Computed values

Compound & Case & Method & Remark & Result \\
\hline
In-Ga-O in the amorphous phase (In:Ga at. ratio 1:5) & Ga atom (neighbours O at 1.82, 1.86, 1.87 and 1.94 Å; nearest metal Ga at 2.99 Å; 4.05 Å from the defect) at an O vacancy holding one H (charge 0; as H on metal; the missing O was bonded to 3 Ga; nearest metals Ga at 2.1 Å, Ga at 2.3 Å, Ga at 2.5 Å, Ga at 3.2 Å and In at 3.4 Å) & DFT (r2SCAN) & a learned potential made the glass; this form is never the stable one in HSE06 & spin-up minus spin-down s-electron count in the atomic PAW sphere 0.013 electrons; p-electron spin moment of the atom within its PAW sphere 0.018 electrons; on-site d spin population (PAW sphere) 0.010 electrons \\
Ga-Zn-O in the amorphous phase (Ga:Zn at. ratio 5:1) & H atom (neighbours Ga at 1.52 Å (which has 3 O); nearest O at 2.62 and 2.70 Å) at an O vacancy holding one H (charge 0; as H on metal; the missing O was bonded to 3 Ga; nearest metals Ga at 1.5 Å, Ga at 2.9 Å, Ga at 3.1 Å, Ga at 3.2 Å and Ga at 3.3 Å) & HSE06 on r²SCAN geometries & a learned potential made the glass; this form is never the stable one in HSE06 & spin-up minus spin-down s-electron count in the atomic PAW sphere 0.000 electrons \\
InGaZnO$_4$ in the amorphous phase & O atom (neighbours Ga at 1.94 Å (which has 5 O), Zn at 2.14 Å (5 O), In at 2.17 Å (5 O), In at 2.49 Å (3 O); 3.24 Å from the defect) at an O vacancy with one H 2.7 Å away (charge 0; as H on metal; the missing O was bonded to 1 In, 1 Ga and 1 Zn; the metals nearest to the vacant site are In at 2.0 Å, Zn at 2.1 Å, Zn at 2.3 Å, Zn at 3.1 Å and In at 3.2 Å) & LAK on r²SCAN geometries & a learned potential made the glass; the structure isn't a minimum in HSE06; it may ionize in a larger cell; this form is never the stable one in HSE06 & spin-up minus spin-down s-electron count in the atomic PAW sphere 0.005 electrons; p-electron spin moment of the atom within its PAW sphere 0.035 electrons \\
In-Ga-O in the amorphous phase (In:Ga at. ratio 3:1) & In atom (neighbours O at 2.07, 2.10, 2.13, 2.22 and 2.23 Å; nearest metal Ga at 2.89 Å; 2.35 Å from the defect) at an O vacancy (charge +1; the missing O was bonded to 2 In and 1 Ga; nearest metals Ga at 1.7 Å, In at 2.3 Å, In at 2.4 Å, In at 3.1 Å and Ga at 3.5 Å) & HSE06 on r²SCAN geometries & a learned potential made the glass; this form is never the stable one in HSE06 & spin-up minus spin-down s-electron count in the atomic PAW sphere 0.005 electrons; p-electron spin moment of the atom within its PAW sphere 0.008 electrons; on-site d spin population (PAW sphere) 0.006 electrons \\
Ga-Zn-O in the amorphous phase (Ga:Zn at. ratio 2:1) & Ga atom (neighbours O at 1.79, 1.83 and 1.89 Å; H at 1.66 Å; nearest metal Zn at 3.05 Å; 1.66 Å from the defect) at an O vacancy holding one H (charge 0; as H on metal; the missing O was bonded to 3 Ga; nearest metals Ga at 1.7 Å, Ga at 2.0 Å, Ga at 2.0 Å, Zn at 3.5 Å and Ga at 3.5 Å) & LAK on r²SCAN geometries & a learned potential made the glass; this form is never the stable one in HSE06 & spin-up minus spin-down s-electron count in the atomic PAW sphere 0.029 electrons; p-electron spin moment of the atom within its PAW sphere 0.050 electrons; on-site d spin population (PAW sphere) 0.010 electrons \\
amorphous oxide with a metal composition of In:Ga:Zn = 1:3:6 & Zn atom (neighbours O at 1.85, 1.93, 1.95 and 2.00 Å; nearest metal Zn at 2.82 Å; 5.89 Å from the defect) at an O vacancy holding one H (charge 0; as H on metal; the missing O was bonded to 1 Ga and 3 Zn; nearest metals Zn at 1.5 Å, Ga at 2.0 Å, Zn at 2.5 Å, Ga at 3.1 Å and Zn at 3.1 Å) & LAK on r²SCAN geometries & a learned potential made the glass; this form is never the stable one in HSE06 & spin-up minus spin-down s-electron count in the atomic PAW sphere 0.002 electrons; p-electron spin moment of the atom within its PAW sphere 0.003 electrons; on-site d spin population (PAW sphere) 0.002 electrons \\
amorphous oxide with a metal composition of In:Ga:Zn = 2:3:1 & Zn atom (neighbours O at 1.92, 1.99, 2.05 and 2.45 Å; H at 1.72 Å; nearest metal Ga at 2.99 Å; 1.72 Å from the defect) at an O vacancy holding one H (charge 0; as H on metal; the missing O was bonded to 2 In, 1 Ga and 1 Zn; nearest metals In at 2.0 Å, Zn at 2.2 Å, Ga at 2.4 Å, In at 2.9 Å and Ga at 3.5 Å) & DFT (r2SCAN) & a learned potential made the glass; it may ionize in a larger cell; this form is never the stable one in HSE06 & spin-up minus spin-down s-electron count in the atomic PAW sphere 0.003 electrons; p-electron spin moment of the atom within its PAW sphere 0.005 electrons; on-site d spin population (PAW sphere) 0.006 electrons \\
amorphous Ga2O3 & O atom (neighbours Ga at 1.89 Å (which has 3 O), Ga at 1.91 Å (4 O), Ga at 1.92 Å (4 O); 3.58 Å from the defect) at an O vacancy holding one H (charge 0; as H on metal; the missing O was bonded to 4 Ga; nearest metals Ga at 1.7 Å, Ga at 2.2 Å, Ga at 2.2 Å, Ga at 2.3 Å and Ga at 3.4 Å) & HSE06 on r²SCAN geometries & a learned potential made the glass; this form is never the stable one in HSE06 & spin-up minus spin-down s-electron count in the atomic PAW sphere 0.011 electrons; p-electron spin moment of the atom within its PAW sphere 0.054 electrons \\